Simulation summary

beta-N4Si3, pair made of a substitutional P impurity at the Si site and an interstitial O atom, charge 0, spin 1/2, about Cs symmetry, nucleus: P with 1 O at 1.49 Å and 3 N at 1.66 to 1.69 Å, part of the defect, 3.0 Å from the atom with the most spin by DD-PBE0 on HSE06 geometries (remark: the isotropic part lacks core polarization) -> isotropic ³¹P hyperfine coupling a -1.03 MHz, axial ³¹P hyperfine coupling b (A∥ = a + 2b) 0.87 MHz
quartz (O2Si) (space group P3221, trigonal), pair made of a substitutional P impurity at the Si site and an O self-interstitial, charge 0, spin 1/2, about C2 symmetry, nucleus: P with 5 O at 1.57 to 1.65 Å, part of the defect, 1.57 Å from the atom with the most spin by PBEsol on HSE06 geometries (remark: the isotropic part lacks core polarization; in a test radical the isotropic part was over 25% off the all-electron value) -> isotropic ³¹P hyperfine coupling a -104 MHz, axial ³¹P hyperfine coupling b (A∥ = a + 2b) -2.29 MHz
zinc-blende GaP (space group F-43m), vacancy of Ga next to a vacancy of P, charge +2, spin 1, about Cs symmetry, nucleus: P with 4 Ga at 2.36 to 2.37 Å, 3.87 Å from the atom with the most spin by r2SCAN on HSE06 geometries (remark: the isotropic part lacks core polarization) -> isotropic ³¹P hyperfine coupling a 19.5 MHz, axial ³¹P hyperfine coupling b (A∥ = a + 2b) 8.02 MHz
cubic InP (space group F-43m, cubic), substitutional O impurity at the P site, charge 0, spin 1/2, about Td symmetry, nucleus: P with 4 In at 2.56 Å, 7.23 Å from the atom with the most spin, mean of 12 alike, the higher in isotropic coupling's size of 2 such by DD-PBE0 on HSE06 geometries (remark: the isotropic part lacks core polarization) -> isotropic ³¹P hyperfine coupling a 3.72 MHz, axial ³¹P hyperfine coupling b (A∥ = a + 2b) 0.47 MHz